Computed values

- magnesium chromite (Cmcm, orthorhombic): PBE+U spin moment of chromium 2.41 μ_B [experiment: MgCr2O4 (phase not stated): ordered moment = 2.63 μB (for Cr, 4.2 K)]